DFT results

Ca3Ni4Al4 (I-43m) / DFT-r2SCAN / Ca 3d partial density of states at the Fermi level per eV per Ca atom 0.29 / Ni 3d partial density of states at the Fermi level per eV per Ni atom 0.32 / Al 3p partial density of states at the Fermi level per eV per Al atom 0.40
YAgHgCd (F-43m) / DFT-r2SCAN / Y 4d partial density of states at the Fermi level per eV per Y atom 0.91 / Ag 4d partial density of states at the Fermi level per eV per Ag atom 0.042 / Hg 5d partial density of states at the Fermi level per eV per Hg atom 0.018 / Cd 4d partial density of states at the Fermi level per eV per Cd atom 0.009
NiAl2Si2 (Immm) / DFT-r2SCAN / Ni 3d partial density of states at the Fermi level per eV per Ni atom 0.16 / Al 3p partial density of states at the Fermi level per eV per Al atom 0.17 / Si 3p partial density of states at the Fermi level per eV per Si atom 0.23
MgNb2Rh3 (P4/mmm) / DFT-r2SCAN / Nb 4d partial density of states at the Fermi level per eV per Nb atom 1.29 / Rh 4d partial density of states at the Fermi level per eV per Rh atom 0.54
CrV2Te6 (C2/m) / r²SCAN+rVV10 / V 3d partial density of states at the Fermi level per eV per V atom 0.70 / Cr 3d partial density of states at the Fermi level per eV per Cr atom 0.22 / Te 5s partial density of states at the Fermi level per eV per Te atom 0.007 / Te 5p partial density of states at the Fermi level per eV per Te atom 0.32
Y2HfNiCu2Al3 (Amm2) / DFT-r2SCAN / Y 4d partial density of states at the Fermi level per eV per Y atom 0.94 / Hf 5d partial density of states at the Fermi level per eV per Hf atom 1.27 / Ni 3d partial density of states at the Fermi level per eV per Ni atom 0.35 / Cu 3d partial density of states at the Fermi level per eV per Cu atom 0.14 / Al 3p partial density of states at the Fermi level per eV per Al atom 0.48
Y2InN (R-3m) / DFT-r2SCAN / Y 4d partial density of states at the Fermi level per eV per Y atom 0.76 / In 5s partial density of states at the Fermi level per eV per In atom 0.034 / In 5p partial density of states at the Fermi level per eV per In atom 0.39 / N 2p partial density of states at the Fermi level per eV per N atom 0.051
Pd6PtAu (C2/m) / DFT-r2SCAN / Pd 4d partial density of states at the Fermi level per eV per Pd atom 1.27 / Pt 5d partial density of states at the Fermi level per eV per Pt atom 1.41 / Au 5d partial density of states at the Fermi level per eV per Au atom 0.37